Computed values

crystal; system; theory; remark; ΔE_B(C 1s) vs. C bonded to 2 H, C and Zn in the free ZnEt2 molecule [eV]; ΔBE_initial(C 1s) vs C bonded to 2 H, C and Zn in gas-phase ZnEt2 [eV]; final-state (screening) part of the C 1s shift (relative to C bonded to 2 H, C and Zn in gaseous ZnEt2) [eV]
clean Cu2O(111); "C atom (in C2H5Zn; bonded to 2 H, C and Zn) of reacted ZnEt2 (split into C2H5Zn (on Cu and O) and C2H5O (with O from the slab, with no bond to the surface)), coverage 0.81 per nm²"; r2SCAN ΔSCF on r2SCAN+rVV10 geometries; "not checked against measurements; another termination may be more stable; the surface is metastable, as it has a lower form; includes a rearrangement of the slab; other products may be lower"; -0.21; 1.38; -1.59